First-principles data

Q: What does PET-OMat-S+D3(BJ) (machine-learned potential) give for In₃P₂As (Pmm2, no. 25) (biaxial ε∥ = +2%, (001) plane)?
A: The strain energy Es is 4.964 meV/atom and the avg. in-plane stress (+ = tension) is 1.480 GPa.

Task: estimate the LDA result for HgSnN₂ (P6̄m2, no. 187).
Answer: average Fermi velocity 3.292 10⁵ m/s

Task: estimate the r²SCAN result for Al₄C₂Sn (R3m, no. 160).
Answer: average volume per atom 15.4 Å³/atom

Q: What does PBE give for Ba₂TiSnO₆ (Pmm2, no. 25) (at 3 gigapascals)?
A: The d_max from Sn to its first coordination shell is 2.104 Å and the change in cell volume is -2.254 %.